Formula & System & Theory & Remark & Core-level Rh 3d5/2 binding energy (from the Fermi level, calibrated to one measured line) [eV] & Core-level Rh 3d5/2 binding-energy shift (relative to the substrate's own line) [eV] \\
\hline
clean Rh(111) surface & surface Rh atom (bonded to H and 9 Rh; level with the adsorbate-free surface's top heavy atom; one of 2 alike) beside reacted CH2 (split into CH (on Rh) and H (on Rh)), coverage = 1.01/nm2 & RPBE ΔSCF on r²SCAN+rVV10 geometries & other products may be lower & 306.75 & -0.47 \\